First-principles data

When a C atom (in C3H10N, which has no bond to the surface; bonded to 3 H and C) of reacted HNEtMe (turned into C3H10N (with H from the slab, with no bond to the surface)) on α-cristobalite SiO2(101) with 4.9 Q³ silanols/nm² (coverage 0.61 per nm²) is calculated with PBEsol ΔSCF on r²SCAN+rVV10 geometries (remark: its lab check passed, but had no case like this; other products may be lower), the carbon 1s ionisation energy referred to the adsorbate-free surface's vacuum level after calibration against a single measured line is 290.97 eV.